Calculated properties

## Co5Ni12Y7 (P-3m1, #164)
GGA-PBEsol results
remark: the magnetic order is undecided
highest magnetic moment on any atom: 1.37 μ_B
magnetisation μ0M: 0.00 T
abs(P(EF)): 0.00 %
magnetic energy difference ΔE = E_other − EFM (lowest-energy other order): -1 meV per magnetic atom

## MnPd8 (C2/m)
r²SCAN results
bulk modulus B: 174 GPa